Computed values

## Ag4SO in P-43m
DFT-LDA results
ΔE<sub>mix</sub> vs. Pn-3m Ag<sub>2</sub>O and Pn-3m Ag<sub>2</sub>S: -16.86 meV per atom